1. LaIrCoSi<sub>2</sub> (space group I-4m2): MACE-MPA-0 (machine-learned potential) C<sub>44</sub> 83.74 GPa, Poisson's ratio (Voigt–Reuss–Hill average) 0.264, polycrystalline P-wave velocity 5.057 km s⁻¹, transverse acoustic velocity v<sub>T</sub> in polycrystalline form 2.865 km s⁻¹, Θ<sub>D</sub> (elastic) 368.9 K
2. Ag<sub>3</sub>TlTiS<sub>4</sub> (space group P-43m): BLYP C<sub>44</sub> 5.59 GPa, Poisson's ratio (Voigt–Reuss–Hill average) 0.365, polycrystalline P-wave velocity 2.913 km s⁻¹, transverse acoustic velocity v<sub>T</sub> in polycrystalline form 1.345 km s⁻¹, Θ<sub>D</sub> (elastic) 146.2 K
3. Ba3ZnP2O (space group P4/mmm): MACE-MPA-0 (machine-learned potential) C<sub>44</sub> 4.37 GPa, Poisson's ratio (Voigt–Reuss–Hill average) 0.323
4. CuGa<sub>2</sub>PSe<sub>2</sub> (space group I-4m2): PET-OMAD-S (machine-learned potential) C<sub>44</sub> 45.59 GPa, Poisson's ratio (Voigt–Reuss–Hill average) 0.299, polycrystalline P-wave velocity 4.745 km s⁻¹, transverse acoustic velocity v<sub>T</sub> in polycrystalline form 2.541 km s⁻¹, Θ<sub>D</sub> (elastic) 306.4 K